## PdSe2O5 (#15)
HSE06+D3 results
computed minimum direct band gap: 3.00 eV
bandgap calculated with spin–orbit coupling (SOC): 2.98 eV
mass per unit volume: 4.99 g/cm^3
decomposition energy (negative if stable): -17 meV per atom

## Lu2Te4O11 (#15)
HSE results
computed minimum direct band gap: 4.68 eV